An O vacancy in rutile (TiO2) (charge +1, spin 1/2, about Cs symmetry, nucleus: Ti with 6 O at 1.99 to 2.05 Å, with the most spin) was studied in PBEsol on HSE06 geometries (remark: not checked against measurements; the defect's images may have set the spin's place; its structure isn't quite that of the measured centre), where its CQ(⁴⁷Ti) equals 13.9 MHz.
Cu at the Ti position in tetragonal SrTiO3 (charge -2, spin 1/2, about C1 symmetry, nucleus: Ti with 6 O at 1.86 to 2.06 Å, 3.84 Å from the atom with the most spin, mean of 2 alike) was studied in PBEsol on HSE06 geometries (remark: not checked against measurements; some of the distortion may be the host's own), where its CQ(⁴⁷Ti) equals 6.04 MHz.
Within r²SCAN on HSE06 geometries, interstitial Ti in monoclinic HfO2 (P21/c) (charge -1, spin 1/2, about C1 symmetry, nucleus: Ti with 6 O at 2.05 to 2.64 Å and 3 Hf at 2.51 to 2.79 Å, part of the defect and with the most spin) (remark: not checked against measurements) is found to have a CQ(⁴⁷Ti) of 57.3 MHz.
Ti at the Si position in sinoite (Si2N2O) (charge -2, spin 1, about C1 symmetry, nucleus: Ti with 1 O at 1.91 Å and 3 N at 2.05 to 2.08 Å, part of the defect and with the most spin) was studied in DD-PBE0 on HSE06 geometries (remark: not checked against measurements; this charge is never the stable one; the ground state is unsure), where its CQ(⁴⁷Ti) equals -10.2 MHz.
Within hybrid DFT (HSE06), a defect pair of a N vacancy and Ti at the Si position in beta-Si3N4 (charge -2, spin 1/2, on the N site with 3 Si at a mean 1.74 Å, about Cs symmetry, nucleus: Ti with 3 N at 2.00 to 2.02 Å, part of the defect and with the most spin) (remark: not checked against measurements) is found to have a CQ(⁴⁷Ti) of 46.7 MHz and an asymmetry parameter of the electric-field-gradient (EFG) tensor of 0.22.
Ti on Hf's site in HfZrO4 (Pc) (polar orthorhombic phase, Hf and Zr in alternate (001) planes, charge +1, spin 1/2, about C1 symmetry, nucleus: Ti with 7 O at 1.89 to 2.30 Å, part of the defect, 2.14 Å from the atom with the most spin) was studied in DD-PBE0 on HSE06 geometries (remark: not checked against measurements; a lower, rearranged state exists), where its CQ(⁴⁷Ti) equals 32.8 MHz.